DFT results

| Crystal | Case | Method | Remark | Initial-state part of the Ge 2p shift (relative to the same atom without the defect) [eV] | Final-state (screening) part of the Ge 2p shift (relative to the same atom without the defect) [eV] |
|---|---|---|---|---|---|
| SiO2 on Si0.75Ge0.25(001) strained to Si | Ge atom (bonded to 3 Si at 2.39 to 2.47 Å; 2.0 Å from the defect's centre; 6.6 Å into the Si0.75Ge0.25 from the interface) at a Ge vacancy (charge -1; spin moment 1 μB; 7.7 Å into the Si0.75Ge0.25 from the interface) in a stack | PBEsol ΔSCF on HSE06 geometries | atoms' shifts narrowly missed their lab check; one small model of the interface; the alloy is an ordered stand-in | -0.54 | -0.17 |